Calculated properties

At the transition-state theory on optB88-vdW//r2SCAN+rVV10 (no better than guessing on published processes) level, the initial uptake of HfI4 with no inhibitor on bare Cu(111) versus methylated amorphous SiO2 (a model of SiOCH), with 2.8 Si-CH3 and 1.4 OH per nm² (precursor at 10 Pa) (remark: r2SCAN+rVV10 missed its lab check on sticking probabilities; first steps on ideal surfaces, not a film's selectivity; one patch of a glass that a learned potential made; the slab may have a lower form; this approach missed its lab check on selectivity; uptake on Cu(111) may be too high) shows a log10[uptake rate on Cu(111) / uptake rate on SiOCH] at 150 °C of 0.0, a log10[uptake rate on Cu(111) / uptake rate on SiOCH] at 250 °C of 0.1 and a log10[uptake rate on Cu(111) / uptake rate on SiOCH] at 350 °C of -0.1.